DFT results

m-HfO2, carbon-for-oxygen substitution neighboring the oxygen vacancy (CO–VO), on O bonded to 4 Hf at 2.20 Å on average and O bonded to 4 Hf at 2.20 Å on average, magnetization 1 μB per cell at charge -1 and 0 μB per cell at charge -2, not the lowest-energy form at charge -1; HISS (remark: this method missed its lab check); (−/2−) level relative to the valence band maximum 5.05 eV; (−/2−) level's depth below the conduction band minimum 1.52 eV
α-cristobalite SiO2(101) with 4.9 single silanols per nm², reaction O-H* + Si(OEt)4 + MeNH2 → O-Si(OEt)3* + EtOH + MeNH2 (first ligand exchange), 1.63 nm² cell; HSE06-D3(BJ)//r²SCAN+rVV10; calculated E_LUMO − E_HOMO of the thin slab before the step (surface states counted) 7.75 eV; highest occupied level of the slab relative to the vacuum level before the reaction -9.20 eV; lowest unoccupied orbital energy of the unreacted slab on the vacuum scale -1.44 eV; calculated E_gap (thin slab, incl. surface states, after reaction, any gas product removed) 7.06 eV; post-reaction HOMO level of the slab relative to E_vac (any gaseous by-product removed) -7.89 eV; E_LUMO − E_vac of the slab after reaction, with any gaseous byproduct removed -0.83 eV